Calculated properties

compound & system & theory & remark & result \\
\hline
reaction N2H4* → 2 NH2* on Ru(0001) precovered with 3.1 Me-amd per nm² & 1.59 nm² cell, Me-amd: N,N'-dimethylacetamidinate & r2SCAN+rVV10//rev-vdW-DF2 & not checked against measurements & reaction energy (each species adsorbed separately) -2.17 eV \\
mono-I-terminated Si(100)-(2×1) (one I bonded to each dimer atom) & etch step (*Si)2(*SiI)SiI + I(g) → Si-I-Si, with the radical bridging the two atoms whose bond has parted (I• breaking the Si-Si back bond), 1.18 nm² cell & RPBE//r2SCAN+rVV10 & not checked against measurements; includes the strain of a crowded layer; other bonds change too; without the halogen atom's spin-orbit coupling & reaction energy (from the separated reactants to the product) 1.50 eV \\
bond scission in SiH$_{2}$Cl$_{2}$* giving SiHCl$_{2}$* + H* on Si-terminated tetragonal WSi$_{2}$(112) after adsorption of an additional 14.5 Si atoms nm⁻² & 1.24 nm² cell & rev-vdW-DF2 & not checked against measurements; the surface itself rearranges; the layer rearranges into a lower form than its reference; an adsorbed state may be short-lived; the search may have missed a lower arrangement of the layer & reaction energy (each species adsorbed separately) -1.19 eV \\
dissociation of adsorbed SiH$_{2}$F$_{2}$ into adsorbed SiH$_{2}$F and F on the Si/Ti-terminated Ti$_{5}$Si$_{3}$(0001) surface & - & rev-vdW-DF2 & not checked against measurements; the program warned about an electronic state & reaction energy (each species adsorbed separately) -1.03 eV \\
reaction Ru(acac)2* → Ru(CH3C(O)CHC(CH2)O)(acac)* + H* on Al/Ru-terminated RuAl(110) & acac: acetylacetonate & optB88-vdW//rev-vdW-DF2 & this method puts whole depositions too far uphill & reaction energy (each species adsorbed separately) 0.08 eV \\
SiFI3* → SiFI2* + I* on Si-terminated ZrSi2(021) (c < a < b) & - & rev-vdW-DF2 & not checked against measurements & reaction energy (each species adsorbed separately) -1.72 eV \\
NH$_{2}$* dissociation to NH* + H* at the (100) surface of rhodium & - & optB88-vdW//rev-vdW-DF2 & not checked against measurements & reaction energy (each species adsorbed separately) -0.10 eV \\
the reaction SiH3CH3* → CH3* + SiH3* on Si-terminated tetragonal MoSi2(112) precovered with 6.5 Br per nm² & 1.24 nm² cell & r2SCAN+rVV10//rev-vdW-DF2 & not checked against measurements; the surface itself rearranges; the layer rearranges into a higher form than its reference, and a lower one may exist; the layer has a lower arrangement that the search missed & reaction energy (each species adsorbed separately) -0.24 eV \\
β-Si$_{3}$N$_{4}$(0001) surface with 6.0 NH$_{2}$ groups and 6.0 NH groups per nm² & etch step (*N)2TiF2 + HCl(g) → (*N)TiClF2 + *NH (HCl breaking the Ti-N back bond; once the site has reacted with 1 HF; Ti in place of the reacting Si atom; the site also has a dative bond to *NH2), 1.50 nm² cell & r2SCAN+rVV10 & not checked against measurements & reaction energy (from the separated reactants to the product) -1.37 eV \\
dissociation of adsorbed Hf(NH)F$_{2}$ into adsorbed Hf(NH)F and F on the Hf/N-terminated HfN(100) surface & - & rev-vdW-DF2 & this method puts whole depositions too far uphill & reaction energy (each species adsorbed separately) 0.07 eV \\
the reaction CH3OH* + O* → CH3O* + OH* on Mo(110) precovered with 6.2 O per nm² & 1.12 nm² cell & rev-vdW-DF2 & not checked against measurements & reaction energy (each species adsorbed separately) -0.51 eV \\
elementary step *Si(CH$_{3}$)$_{3}$(OC(CF$_{3}$)(CHC(CF$_{3}$)(O))) → *Si(CH$_{3}$)$_{2}$(OC(CF$_{3}$)(CHC(CF$_{3}$)(O))) + *CH$_{3}$ over Cu(111) & - & RPBE//rev-vdW-DF2 & not checked against measurements & reaction energy (each species adsorbed separately) 0.91 eV \\
the reaction Al(dmap)I2* → AlI2* + dmap* on Al/Cu-terminated θ-CuAl2(101) & dmap: 1-dimethylamino-2-propoxide & rev-vdW-DF2 & this method puts whole depositions too far uphill & reaction energy (each species adsorbed separately) 0.08 eV \\
the reaction HCHO* → HCO* + H* on Ir(111) precovered with 3.1 acac per nm² & 1.61 nm² cell, acac: acetylacetonate & RPBE//rev-vdW-DF2 & not checked against measurements; the layer rearranges into a higher form than its reference, and a lower one may exist; the layer rearranges into a lower form than its reference; the layer has a lower arrangement that the search missed; the search may have missed a lower arrangement of the layer & reaction energy (each species adsorbed separately) -0.18 eV \\
Ge(110) with a single hydrogen atom chemisorbed on each first-layer germanium atom & etch step (*Ge)(*GeH)GeF2 + HF(g) + H2O(g) → (*GeH)GeF3 + *GeH + H2O(g) (HF breaking the Ge-Ge back bond, with H2O as the proton's relay; once the site has reacted with 1 HF), 1.36 nm² cell & r2SCAN+rVV10 & not checked against measurements; other bonds change too & reaction energy (from the separated reactants to the separated products) 0.72 eV; reaction energy (from the separated reactants to the adsorbed products, before desorption) 0.37 eV \\
hydroxylated rutile SnO2(110), with 4.7 terminal OH and 4.7 bridging OH per nm² & reaction O-H* + O-GaEt2* → (O)2GaEt* + C2H6 (later ligand exchange; following O-H* + GaEt3 → O-GaEt2* + C2H6; the grafted Ga is bonded to one O and one OH of the surface), 1.29 nm² cell & rev-vdW-DF2//r2SCAN+rVV10 & not checked against measurements; other bonds change too; sensitive to the slab's thickness & reaction energy (to the separated products) 0.49 eV; reaction energy (to the adsorbed products, before desorption) 0.48 eV; desorption energy of the gaseous product 0.01 eV \\
formation of CoCl* and Cl* from CoCl$_{2}$* on the Co/Si-terminated CoSi(100) slab with CH$_{3}$ preadsorbed at a surface density of 6.8 nm⁻² & 1.17 nm² cell & r2SCAN+rVV10//rev-vdW-DF2 & this method puts whole depositions too far uphill; the layer rearranges into a higher form than its reference, and a lower one may exist; the energy of spin polarization is rev-vdW-DF2's; the slab's lower magnetic state isn't used & reaction energy (each species adsorbed separately) -0.26 eV \\
reaction Ti(CH3CH(CH3)O)4* → Ti(CH3CH(CH3)O)3(CH3C(CH3)O)* + H* on Si/Ti-terminated C54-TiSi2(131) (axes a < b < c) & - & rev-vdW-DF2 & this method puts whole depositions too far uphill & reaction energy (each species adsorbed separately) 0.19 eV \\
SiBrN(CH$_{3}$)$_{2}$* decomposition to N(CH$_{3}$)$_{2}$* and SiBr* over the Si-terminated (210) facet of HfSi (lattice parameters ordered b < c < a) & - & rev-vdW-DF2 & not checked against measurements & reaction energy (each species adsorbed separately) 0.48 eV \\
fluorinated α-Al2O3(0001), with 10.2 F per nm² & ligand transfer F* + SiCl4 → Cl* + SiFCl3, which hands Cl to a top Al atom (originally bonded to 2 O and 2 F; already with 1 Cl in place of as many F), 1.37 nm² cell & HSE06-D3(BJ)//r2SCAN+rVV10 & not checked against measurements; other bonds change too; the product has a lower form; the starting surface has a lower form & reaction energy (from the separated reactants to the separated products) 2.04 eV; desorption energy of the gaseous product 1.73 eV \\
unpassivated Si$_{0.5}$Ge$_{0.5}$(100), p(2×2) buckled-dimer reconstruction & etch step (*Ge)(*GeF)(*Si)SiF → the surface without it + SiF2(g) (SiF2 leaving, with its neighbour's F; once the site has reacted with 1 F2), 1.22 nm² cell & r2SCAN+rVV10 & this method missed its lab check on desorption; for the first to leave a perfect terrace; one random arrangement of the alloy & reaction energy (to the separated products) 3.33 eV; desorption energy of the gaseous product 0.68 eV \\
hydroxylated α-cristobalite SiO$_{2}$(101) (single silanols, 4.9 OH/nm²) & reaction Ga-O-H* + SiH(NMe2)3 → Ga-O-SiH(NMe2)2* + HNMe2 (next cycle's ligand exchange; following O-H* + GaMe3 → O-GaMe2* + CH4 and then O-GaMe2* + H2O → O-GaMe(OH)* + CH4 and then O-GaMe(OH)* + H2O → O-Ga(OH)2* + CH4; the grafted Ga is bonded to one O and one OH of the surface), 1.63 nm² cell & HSE06-D3(BJ)//r2SCAN+rVV10 with a ωB97M-V cluster correction & not checked against measurements; the by-product is still bonded; the starting surface has a lower form & reaction energy (from the separated reactants to the adsorbed products, before desorption) -0.95 eV \\
the reaction SiI3* → SiI2* + I* on Ni/Si-terminated NiSi(010) (axes b < a < c) & - & optB88-vdW//rev-vdW-DF2 & not checked against measurements; an adsorbate has partly split & reaction energy (each species adsorbed separately) -0.67 eV \\
hydroxylated β-Ga$_{2}$O$_{3}$ substrate, (010) face, OH site density 5.8 nm^-2 (terminal) and 5.8 nm^-2 (bridging) & reaction O-GaEt2* + O3 → O-GaEt(OOOEt)* (oxidant's insertion; following O-H* + GaEt3 → O-GaEt2* + C2H6; the grafted Ga is bonded to one O and one OH of the surface), 1.37 nm² cell & HSE06-D3(BJ)//r2SCAN+rVV10 & not checked against measurements & reaction energy (from the separated reactants to the product) -3.60 eV \\